Y2Mn2S7 (Fd-3m), spins alternating (001) planes by PBEsol → density 4.022 g/cm³, mean distance to the nearest neighbour 2.388 Å
tetragonal NiCu₅Ti₄ (P4/mmm) by EAM (force field) → bulk modulus 115 GPa